Calculated properties

F₂ adsorbate on a distorted, bare cubic TaN(100) slab, coverage 0.65 per nm², reacted: split into 2 × F (on Ta), 1 F-F bond opened | rev-vdW-DF2 (remark: the thin slab distorts; the surface is metastable, as it has a lower form) | shortest bond from adsorbate F to surface Ta: 1.91 Å